When a neutral gold-on-yttrium antisite defect (next to 4 Al and 3 Au) in orthorhombic Y4Au3Al (Pmm2) (32 atoms per supercell, pure elements as reference) is calculated with r²SCAN+SOC (remark: doubtful: it includes the strain energy of another functional's geometry), the E_f is 0.76 eV.

When the (010) surface of NaAuSe2 (P21/c) (12.5 Å film) is calculated with GGA-PBEsol, the γ_surf is 0.70 J m-2.

When Pb substituting for Al in LaYAgAl (P4mm) (1 in 8) is calculated with PET-MAD-S 1.6 (machine-learned potential), the substitutional energy is -0.30 eV.

We ran PET-OMat-S (machine-learned potential) on monoclinic Hf3ZrCo4Zn2 (C2) and found that its polycrystalline shear wave velocity is 1.961 km/s and its Debye temperature (elastic) is 263.3 K.

When neutral helium in an interstitial position in trigonal AuAg (P-3m1) (36-atom host supercell, Au-rich regime) is calculated with SOGGA (remark: doubtful: it includes the strain energy of another functional's geometry), the E_f is 2.82 eV.

We ran PBEsol+D3(BJ) on a bismuth-for-tin substitution in a sheet of Sn2GeS2Se4 (with 25% bismuth) and found that its workfunction is 5.91 eV.

We ran HSE06 on the (010) surface of MnSnSb2O8 (Cmmm) (10.2 Å film) (remark: not the ground state; doubtful: it includes the strain energy of another functional's geometry) and found that its γ_surf is 0.55 J m-2.

When the (10-10) surface of trigonal TaWCo4 (P-3m1) (4.0 Å thick film) is calculated with GGA-PBEsol, the density of states within about 0.2 eV of the Fermi energy is 1.280 states/eV per atom, the electron spin polarization in an energy window around EF is -14.78 % and the largest atomic spin magnetic moment is 0.919 Bohr magnetons.

When neutral oxygen in an interstitial position in tetragonal Zn3S2Se (I-4m2) (30 atoms per supercell, pure elements as reference) is calculated with GAM, the E_f is 0.22 eV.

When tetragonal CaAgAl3 (I4mm) is calculated with r²SCAN, the ρ is 3.720 g/cm³, the average nearest-neighbor distance is 2.735 Å and the Al–neighbour distance averaged over the 5 closest atoms is 2.696 Å.

We ran GGA-PBEsol on Sr8Ca (I4/mmm) and found that its density of states within about 0.2 eV of the Fermi energy is 1.232 states/eV per atom.

When a gallium-for-gold substitution in orthorhombic YAuAl (Pnma) (substituted fraction x = 1/8) is calculated with r²SCAN+SOC, the density of states within about 0.4 eV of the Fermi energy is 0.448 states/eV per atom.

We ran LDA on the (110) surface of In3As2Sb (Cmc21) (13.0 Å film) and found that its valence band maximum below the vacuum level is 5.01 eV.

When a neutral Hf-on-Al antisite in HfFe2Al (P4/mmm) (32-atom cell) is calculated with r²SCAN (remark: doubtful: two programs disagree under PBEsol), the M_tot per cell is 5.258 Bohr magnetons.

We ran PET-OMat-S (machine-learned potential) on the (010) surface of monoclinic La3Ni4Ga2 (C2/m) (6.3 Å thick film) and found that its γ_surf is 1.06 J m-2.

We ran HSE06 on O substituting for P in BaCu2P4 (Fddd) (1 in 24) and found that its density of states within about 0.4 eV of the Fermi energy is 0.115 states/eV per atom.

We ran GGA-PBEsol on the (001) surface of Ti2ZnO (Cmcm) (4.1 Å film) and found that its density of states within about 0.2 eV of the Fermi energy is 0.937 states/eV per atom.

When a neutral Mg vacancy (next to 3 S and 1 Se) in Mg2Cd3SSe4 (Cm) (30-atom cell, from the pure elements) is calculated with GGA-PBEsol, the E_f is 5.31 eV.

We ran GGA-PBEsol on monoclinic InGa4P4As (Cm) (remark: without LO-TO splitting) and found that its maximum zone-center phonon frequency (no LO-TO splitting) is 372 cm^-1.

When the (101) surface of tetragonal Cr2CoB2 (P4/mbm) (5.2 Å thick film) is calculated with HSE06 (remark: doubtful: it includes the strain energy of another functional's geometry), the γ_surf is 3.15 J m-2.

We ran GGA-PBEsol on the (10-10) surface of trigonal Ti3TaSn2 (P-3m1) (12.1 Å thick film) and found that its γ_surf is 1.87 J m-2.

When the (10-10) surface of trigonal NiAuIn2 (P-3m1) (14.4 Å thick film) is calculated with BEEF-vdW, the workfunction is 4.16 eV.

When an aluminum-for-titanium substitution in delta′-Ti2N (substituted fraction x = 1/20) is calculated with HSE06, the substitutional energy is 1.73 eV.

When neutral hydrogen in an interstitial position in rhombohedral La2Rh3Al (R-3m) (supercell of 24 atoms) is calculated with r²SCAN, the maximum host-atom displacement Δr_max is 0.103 Å.